Simulation summary

Calculations on the reaction OH* + CF3COOH → O2CCF3* + H2O on a-SiO2 slab with 4.1 surface OH per nm² (1.45 nm² cell, gas at 10 Pa) with transition-state theory on r2SCAN+rVV10 (remark: not checked against measurements; one patch of a glass that a learned potential made; the slab has a lower form) yield a Arrhenius activation energy of desorption of the gaseous product (250 °C) of 0.57 eV, a log10 of the prefactor of desorption of the gaseous product in s⁻¹ (250 °C) of 15.7 and a log10 of the rate constant of desorption of the gaseous product in s⁻¹ (250 °C) of 10.2.